DFT results

Ir2Pt (I4/mmm, #139), (100) face, 9.6 Å film by GGA-PBEsol -> near-Fermi-level density of states (DOS, window half-width ≈ 0.2 eV) 1.404 states/eV per atom
CuAl2-type NiTa2, sodium-on-tantalum substitution, 1 in 16 by HSE06 hybrid DFT -> energy of substitution 3.7 eV
BeCdHgS3 (P3m1, #156) by AM05 -> computed largest E_g near the Fermi energy 0.820 eV, computed occupied-unoccupied gap 0.820 eV
CrNi3 (P4/mmm, #123), neutral missing nickel atom (next to 12 Ni), 36-atom cell, Cr-rich by HSE06 hybrid DFT (remark: doubtful: it includes the strain energy of another functional's geometry) -> formation energy 2.3 eV